* cubic tantalum monocarbide (space group Fm-3m), S randomly substituted for C, 2.9 per 100 lattice sites, or 6% of the C sites: DFT (PBEsol) typical nearest-neighbour S–S separation 4.82 Å, typical d_NN(S→C) 3.11 Å, typical d_NN(S→Ta) 2.44 Å, typical nearest-neighbour C–C separation 3.12 Å, typical d_NN(C→Ta) 2.22 Å, typical nearest-neighbour Ta–Ta separation 3.02 Å